Within DD-PBE0 on HSE06 geometries, the Cr_{Ga} defect in monoclinic InGaZnO4 (space group P2/m, no. 10) (Ga and Zn ordered in rows, charge +2, spin 1/2, about Cs symmetry, nucleus: In with 6 O at 2.14 to 2.40 Å, 3.61 Å from the atom with the most spin) is found to have a quadrupole coupling eQVzz/h of ¹¹⁵In of 253 MHz and a net spin on the atom (in its Voronoi cell) of 0.000 electrons.

A vacancy of In next to interstitial H in bixbyite In2O3 (space group Ia-3) (charge -1, spin 1/2, on the In site with 6 O at a mean 2.19 Å, about C1 symmetry, nucleus: In with 6 O at 2.09 to 2.21 Å, 2.18 Å from the atom with the most spin) was studied in DFT-HSE06 (remark: this charge is never the stable one), where its quadrupole coupling eQVzz/h of ¹¹⁵In equals -176 MHz, its field-gradient asymmetry η equals 0.27, its net spin on the atom (in its Voronoi cell) equals -0.008 electrons, its net s spin on the atom (in its PAW sphere) equals -0.004 electrons, its net p spin on the atom (in its PAW sphere) equals -0.007 electrons and its net d spin on the atom (in its PAW sphere) equals -0.001 electrons.

Within PBEsol on HSE06 geometries, an In_{Hf}-V_{O} pair in monoclinic HfO2 (charge 0, spin 1/2, on the O site with 3 Hf at a mean 2.08 Å, about C1 symmetry, nucleus: In with 5 O at 2.12 to 2.32 Å, part of the defect and with the most spin) (remark: this charge is never the stable one) is found to have a quadrupole coupling eQVzz/h of ¹¹⁵In of -140 MHz and a net spin on the atom (in its Voronoi cell) of 0.302 electrons.